DFT results

Within HSE06, NaBaCaAgBr$_6$ (R3) (remark: doubtful: it includes the strain energy of another functional's geometry) is found to have an energy relative to the composition-weighted average of NaCa$_2$AgBr$_6$ and NaBa$_2$AgBr$_6$ in their R3 forms of 3.684 meV atom⁻¹.